First-principles data

| formula | symmetry | system | theory | remark | result |
|---|---|---|---|---|---|
| aluminium antimonide (AlSb) | - | Ti substituting for Al | DD-RSH-CAM | this method missed its lab check on levels | zero phonon line (electron capture at charge 0) 0.96 eV; relaxation energy (electron capture at charge 0) 0.10 eV; emission peak if radiative (electron capture at charge 0) 0.86 eV; emission width at 300 K (electron capture at charge 0) 0.17 eV |
| isolated Ag atom on Ru(0001) precovered with 1 ML of fcc-site H | - | - | RPBE | the same calculation in r2SCAN+rVV10 missed its lab check on metal adatoms | adsorption energy from the free atom (negative if bound) -1.113 eV |
| Si3Ge (P-4m2) with B on 3.12% of the Ge sites (3.8×10²⁰ cm⁻³) | - | ordered alloy, periodic array of neutral dopants, at the undoped r2SCAN lattice, no spin-orbit coupling | LAK on r²SCAN geometries | not checked against measurements | Fermi level below the valence band edge (undoped host with as many holes in rigid bands) 0.182 eV; density of states at the Fermi level (undoped host with as many holes in rigid bands) 3.4e+21 per eV per cm³ |
| Si-substituted Pca2₁ Hf0.5Zr0.5O2, 6.25% of cation sites | - | in-plane lattice fixed to the polar phase's (111) plane at -2% biaxial strain, most stable orientation of this phase, one Hf15Zr15Si2O64 special quasirandom structure | r²SCAN | not checked against measurements | shortest edge of the pseudocubic cell 4.985 Å; middle edge of the pseudocubic cell 5.028 Å; longest edge of the pseudocubic cell 5.291 Å |
| NH2/NH3-terminated AlN(0001), with NH2 on 3/4 and NH3 on 1/4 of the topmost Al atoms | - | reaction N-H* + MoOF4 → N-MoF4(OH)*, lateral cell area: 1.00 nm² | optB88-vdW//r²SCAN+rVV10 | r2SCAN+rVV10 missed its lab check on barriers; a lower path may exist; other bonds change too; the polar slab has an unscreened field | transition-state energy (relative to the separated reactants) -0.24 eV |
| NiAl | Pm-3m | (210) surface, outer planes as cut: Al/Ni/Al/Ni at depths of 0.0/0.6/1.3/1.9 Å | optB88-vdW//rev-vdW-DF2 | not checked against measurements | surface energy (at mid-range chemical potentials) 1.9 J/m² |
| 0.5 ML O(3-fold hollow)/Mo(110)-(2×1) | - | Mo atom (bonded to 5 Cl) of intact adsorbed MoCl5, adsorbed at an areal density of 0.89/nm² | PBEsol ΔSCF on r²SCAN+rVV10 geometries | its lab check passed, but had no case like this; partly dissociated, with a bond stretched by over 18%; at best metastable, as a reacted form is lower; about the mean of a spin-split line; less sure for a transition metal in a compound | core-level Mo 3d5/2 binding energy (from the Fermi level, calibrated to one measured line) 228.96 eV; core-level Mo 3d5/2 binding-energy shift (relative to the substrate's own line) 1.07 eV |
| reaction CF3CH=CHCF3(g) → CF3CHCHCF2(g) + F(g) | - | parent molecule: (E)-1,1,1,4,4,4-hexafluoro-2-butene | CCSD(T)//ωB97X-D3(BJ) | not checked against measurements | bond dissociation energy at 0 K 4.88 eV |
| H2 on I/Ir(111) at an I precoverage of 5.8 atoms/nm² | - | simulation cell of 1.03 nm² in the surface plane | rev-vdW-DF2 | this method missed its lab check on clean surfaces; an adsorbed state may be short-lived; only a state on top of the layer, and a chemisorbed one may have been missed | adsorption energy (negative if bound) -0.10 eV |
| bare CoSi2(111), ending in a Si-Co-Si trilayer | - | C atom (in C2H5Al; bonded to 3 H and C) of reacted AlEt3 (split into C2H5Al (on Co and Si) and 2 × C2H5 (on Si)), coverage 0.91 per nm² | r²SCAN ΔSCF on r²SCAN+rVV10 geometries | its lab check passed, but had no case like this; other products may be lower | core-level C 1s binding energy (from the Fermi level, calibrated to one measured line) 284.28 eV |
| cubic boron monoarsenide (BAs) | F-43m | aluminum on a boron site at a coherent twin boundary (CTB) on (111), twinned by rotation, not reflection, net charge 0 | r²SCAN (VASP) | - | Bader charge of Al (on the site nearest the fault plane) 2.1 e; shortest Al-As distance (on the site nearest the fault plane) 2.304 Å; displacement of Al off its site (on the site nearest the fault plane) 0.01 Å; Bader charge of Al (far from the fault) 2.1 e; shortest Al-As distance (far from the fault) 2.302 Å; displacement of Al off its site (far from the fault) 0.00 Å |
| aqueous cleavage of the Si-Si bond of SiH2-SiH2 in the ring SiH2(SiH2)3 (a cluster model of amorphous silicon) by water | - | extra explicit H2O: 3, medium: pure water, mechanism: direct with no adduct | ωB97M-V/SMD//B3LYP-D4 | this method missed its lab check | electronic energy of the reactant complex relative to the separated reactants -22.8 kJ/mol; electronic energy of the first transition state relative to the separated reactants (Si-O forms, Si-Si breaks and H transfer) 52.5 kJ/mol; electronic energy of the intermediate relative to the separated reactants (with the bond broken and a new group on the center) 22.7 kJ/mol; electronic energy of the second transition state relative to the separated reactants (2 H transfers) 25.3 kJ/mol; electronic energy of the product complex relative to the separated reactants -132.5 kJ/mol |
| interstitial H in amorphous In-Ga-Zn oxide (In:Ga:Zn = 3:1:1) | - | charge -1, as a hydroxyl whose O is bonded to Zn at 2.01 Å, In at 2.13 Å, In at 2.63 Å, with the next O 2.11 Å from H | r²SCAN | a learned potential made the glass; this method's wavenumbers just missed their lab check | harmonic O-H stretch wavenumber 3597 cm-1; O-H bond length 0.973 Å; Bader charge of H 0.58 e |
| orthorhombic La2Te5 | Cmcm | r2SCAN-optimized geometry with lattice parameters a < c < b | LAK | without dispersion, so weakly bound layers or chains may lie too far apart | mean Fermi velocity 14.8 ×10⁵ m/s |
| amorphous InGaZnO4 | - | O atom (bonded to 1 In and 3 Zn at 1.94 to 2.13 Å), no defects, quench #7 | r²SCAN | such values missed their lab check; a learned potential made the glass; the sign means little, as η is near 1 | quadrupole coupling C_Q of ¹⁷O 1.25 MHz; field-gradient asymmetry η 0.92 |
| N on O's site in amorphous In-Ga-Zn oxide (In:Ga:Zn = 3:2:1) | - | mean over sites | HISS | a learned potential made the glass; not checked against measurements, and a related check on crystals missed; a single hole may be bound too weakly | transition level below conduction band (+1/0) 1.38 eV; transition level below conduction band (0/-1) 1.18 eV; transition level above valence band (+1/0) 1.97 eV; transition level above valence band (0/-1) 2.18 eV |